Computed values

* tetragonal NaBaNb2O6 in P4/mmm, No. 123: PBEsol+DMFT largest lasting moment of a d shell in the paramagnet 0.118 μB, largest instantaneous moment of a d shell 1.423 μB
* hexagonal Cd3S2Se in P6_3mc, No. 186: PBEsol volume 25.7 Å³ per atom
* orthorhombic BaLaNO in Pca2_1, No. 29: SevenNet-0 (machine-learned potential) (remark: doubtful: it relaxed to a cell whose proportions differ from the given one's by over 8%) volume 23.6 Å³ per atom
* Pt2SSe3, neutral S antisite on the Pt site (S_Pt) (next to 1 S and 5 Se) in a sheet, 24-atom supercell: TM (remark: doubtful) electron affinity 4.34 eV
* orthorhombic SrNbO3 in Pnma, No. 62, (100) surface plane, 5.7 Å thick film: HISS calculated band gap 0.00 eV
* Y4AuCu2Zn in R-3m, (10-10) surface, 4.3 Å film: BLYP (remark: doubtful: it includes the strain energy of another functional's geometry) surface energy 1.04 J/m²
* SiBiTe3, Sn at the Bi position (Sn_Bi) in a sheet, on 1 of 6 sublattice sites: HSE06 (remark: doubtful) work function 5.13 eV
* trigonal YSc3Zn8 in P3m1, No. 156, neutral Zn antisite on the Sc site (Zn_Sc) (next to 3 Sc, 1 Y and 12 Zn), 36-atom host supercell, chemical potentials taken from the elemental phases: LDA (remark: doubtful: it includes the strain energy of another functional's geometry) formation energy 1.11 eV
* antifluorite Na2Se in Fm-3m, No. 225: HSE06 calculated widest gap near the Fermi level 3.023 eV, calculated gap between filled and empty levels 3.023 eV
* orthorhombic CrNiMo2B2 in Pnc2, No. 30: PET-OMat-S (machine-learned potential) transverse speed of sound in a polycrystal 3.783 km/s, elastic Debye temperature 570.5 K
* Li2PbGeSe4 in I-42m, (100) surface, 10.3 Å film: HSE06 electron affinity 4.09 eV
* monoclinic Y6ScGaN8 in P2/m, No. 10, neutral Y vacancy defect (Vac_Y) (site 3 of 4), 32-atom host supercell, chemical potentials taken from the elemental phases: PBEsol (remark: doubtful) formation energy 8.89 eV
* monoclinic In3GaS4 in Pm, No. 6, neutral In vacancy defect (Vac_In) (site 1 of 3), 32-atom supercell: PBEsol net spin moment of the cell 1 μB, largest spin moment on one atom 0.418 μB
* orthorhombic Ti3InO in Cmcm, No. 63, neutral Ti antisite on the In site (Ti_In), 30-atom supercell: vdW-DF2 density of states within about 0.4 eV of the Fermi level 0.781 states/eV per atom
* RhPt2Cu8 in C2/m, (100) surface, 12.7 Å film: PBEsol density of states within about 0.2 eV of the Fermi level 0.543 states/eV per atom
* orthorhombic TbSeO3Cl in Pnma, No. 62, (010) surface plane, 3.5 Å thick film: SevenNet-0 (machine-learned potential) surface energy 0.42 J/m²
* La2PoH4 in R-3m, neutral Po vacancy, 49-atom cell, from the pure elements: PBEsol formation energy 3.08 eV
* Hf3TiS4Se4 in Cm, sheet, 2 layers: r2SCAN+rVV10 cleavage energy 0.34 J/m²
* orthorhombic La2AsSe in Pmmn, No. 59, Sb at the As position (Sb_As), on 1 of 8 sublattice sites: BEEF-vdW (remark: doubtful: it includes the strain energy of another functional's geometry) substitution energy 0.92 eV
* NaLiTe in P-62m: PBEsol bulk modulus 26 GPa
* tetragonal CdHg3Te4 in I-42m, No. 121: PBEsol shear modulus (Hill average) 14.08 GPa, Young's modulus (Hill average) 37.98 GPa, elastic constant C11 52.65 GPa, elastic constant C12 36.46 GPa, elastic constant C13 36.47 GPa, elastic constant C33 52.51 GPa
* monoclinic TiSn4S8Se2 in C2/m, No. 12, two-dimensional crystal, 2-layer slab: rev-vdW-DF2 ionization potential 6.20 eV
* tetragonal Co2ZrSi2 in I4/mmm, No. 139: r²SCAN density of states within about 0.4 eV of the Fermi level 0.491 states/eV per atom
* orthorhombic BaPtAl2 in Cmcm, No. 63, (001) surface plane, 14.6 Å thick film: r²SCAN mean distance to the nearest neighbour 2.723 Å, distance between the film's outermost nuclei 13.19 Å, shortest distance between two atoms 2.480 Å
* rhombohedral Na3Pt10Si5 in R32, No. 155, Ag at the Pt position (Ag_Pt) (site 1 of 3), on 1 of 20 sublattice sites: HSE06 density of states within about 0.4 eV of the Fermi level 0.228 states/eV per atom
* cubic Ta3Ru in Fm-3m, No. 225: PBEsol density of states within about 0.4 eV of the Fermi level 0.630 states/eV per atom
* monoclinic Tl2PdHg2Cl8 in C2/m, No. 12, Cd at the Tl position (Cd_Tl), on 1 of 4 sublattice sites: PBEsol lattice constant a 11.21 Å, lattice constant b 6.737 Å, lattice constant c 9.644 Å, mean distance from the doped site to its 10 nearest neighbours 3.251 Å, change in volume per atom 1.294 %
* Na5CuO2Te in P4/mmm, neutral Na vacancy (14-fold site), 36-atom cell: DD-RSH-CAM (remark: doubtful: the run may have ended in a false, metastable or unconverged electronic or spin state) calculated widest gap near the Fermi level 3.029 eV, calculated gap between filled and empty levels 0.000 eV, largest spin moment on one atom 0.368 μB
* triclinic Ga4Al4P7As in P1, No. 1, neutral Ga vacancy defect (Vac_Ga) (site 3 of 4), 32-atom supercell: PBEsol calculated widest gap near the Fermi level 1.193 eV, calculated gap between filled and empty levels 0.000 eV
* orthorhombic La5Ge2Te in Fmmm, No. 69, Al at the Ge position (Al_Ge) (site 2 of 2), on 1 of 8 sublattice sites: HSE06 density of states within about 0.4 eV of the Fermi level 0.911 states/eV per atom
* tetragonal Sr2MgPd4Si3 in P-4m2, No. 115, Pb at the Si position (Pb_Si) (4-fold site), on 1 of 12 sublattice sites: HSEsol density of states within about 0.4 eV of the Fermi level 0.390 states/eV per atom
* NiRhCo8Pt in Cm: MACE-MPA-0 (machine-learned potential) formation energy 0.00 eV per atom